Computed values

Q: What does RPBE give for diffusion of the pair of substitutional P and a vacancy on Al sites along the Σ3 (112)[1-10] symmetric tilt grain boundary in CsCl-type RhAl (remark: not checked against measurements)?
A: The migration barrier (along [1-10]) is 1.97 eV, the migration barrier (along [11-1]) is 2.19 eV, the migration barrier in the easiest direction minus the bulk's is -0.16 eV and the migration barrier in the easiest direction minus the bulk's, plus the segregation energy is -0.50 eV.

Task: estimate the PBEsol on r2SCAN geometries result for Sn migration by the interstitial mechanism in Ni2Si in Pnma (axes b < a < c) (remark: not checked against measurements; the whole cell distorts, so it may depend on the cell's size).
Answer: migration barrier (along [010]) 2.09 eV, migration barrier (within the (001) plane) 2.16 eV, migration barrier (in all three dimensions) 2.40 eV and solution energy at the highest saddle (against bulk Sn) 7.16 eV

Task: estimate the PBEsol result for vacancy-assisted diffusion of substitutional Ta on Ge sites in rutile GeO2 in P4_2/mnm (path: the lowest for long-range travel along one line, charge -3) (remark: not checked against measurements).
Answer: migration barrier 3.87 eV, migration volume (positive if pressure raises the barrier) 7.6 Å³, slope of the migration barrier with tensile biaxial strain in the (001) plane -162 meV/%, slope of the migration barrier with tensile strain under uniaxial stress along [100] (minimum over orientations) -51 meV/% and slope of the migration barrier with tensile strain under uniaxial stress along [100] (maximum over orientations) -29 meV/%

Task: estimate the r2SCAN result for diffusion of the interstitial C along the Σ7 (321)[-111] symmetric tilt grain boundary in CsCl-type RuAl (remark: not checked against measurements).
Answer: migration barrier (along [-111]) 1.64 eV, migration barrier (along [1-45]) 2.32 eV, migration barrier in the easiest direction minus the bulk's -0.08 eV and migration barrier in the easiest direction minus the bulk's, plus the segregation energy -1.25 eV

Q: What does PBEsol give for diffusion of the pair of substitutional Cl and a vacancy on Sc sites along the Σ5 (210)[001] symmetric tilt grain boundary in L12 Al3Sc (remark: not checked against measurements; a path might leave an antisite behind; a lower path may exist)?
A: The migration barrier (along [001]) is 1.97 eV.

Task: estimate the r2SCAN result for Sc diffusing by the vacancy mechanism in Hf in P6_3/mmc (substitutional on the Hf site, paired with V_Hf) (remark: not checked against measurements).
Answer: migration barrier (in all three dimensions) 1.09 eV, top of the highest hop in which the guest moves (above the lowest guest-vacancy pair) 0.84 eV and solute-vacancy binding energy (positive if they attract) 0.01 eV

Task: estimate the PBEsol result for diffusion of the pair of substitutional F and a vacancy on N sites along the (10-12) twin boundary in WC-type TaN (remark: not checked against measurements).
Answer: migration barrier (along [1-210]) 3.17 eV, migration barrier (along [10-1-1]) 5.22 eV, migration barrier in the easiest direction minus the bulk's -0.36 eV and migration barrier in the easiest direction minus the bulk's, plus the segregation energy -5.31 eV

Task: estimate the RPBE on r2SCAN geometries result for Be migration by the vacancy mechanism in Al in Fm-3m (on Al's site, paired with a vacancy of Al) (remark: not checked against measurements).
Answer: migration barrier (in all three dimensions) 0.47 eV, top of the highest hop in which the guest moves (above the lowest guest-vacancy pair) 0.47 eV and solute-vacancy binding energy (positive if they attract) -0.03 eV